Computed values

At the ωB97M-V//r²SCAN+rVV10 level, the reaction O-SiMe3* + NH3 → O-H* + SiMe3(NH2) (inhibitor's displacement; following O-H* + SiMe3(NMe2) → O-SiMe3* + HNMe2; the grafted Si is bonded to one O of the surface) on OH-terminated α-Al₂O₃(0001) with a bridging-OH coverage of 15.3 per nm² (lateral cell area of 1.37 nm²) (remark: not checked against measurements) shows a binding energy before reaction (negative if bound) of -0.48 eV, a reaction energy ΔE, separated reactants → separated products of 0.69 eV, a reaction energy from separated reactants to adsorbed products, before desorption of -0.04 eV and an energy needed to release the adsorbed product into the gas phase of 0.73 eV.
According to r²SCAN-D4//ωB97X-D3(BJ), the gas-phase dissociative ionization e⁻ + CClBrI2 → CBrI2 + Cl⁺ + 2 e⁻ has a thermodynamic threshold (T = 0 K) of 15.67 eV.